Simulation summary

Calculations on the cubic SrTiO3 (100)/tetragonal Bi2OS2 (001) heterojunction, coincidence cell 2 with r2SCAN+rVV10 with HSE06 band edges yield a valence-band offset (SrTiO3 minus Bi2OS2) of -1.59 eV and a conduction-band offset (SrTiO3 minus Bi2OS2) of 0.801 eV.
With r2SCAN+rVV10 with HSE06 band edges, we obtain for the tetragonal ZrSiO4 (110)/hexagonal LiO (10-12) heterojunction a valence-band offset (ZrSiO4 minus LiO) of -1.32 eV and a conduction-band offset (ZrSiO4 minus LiO) of 0.805 eV.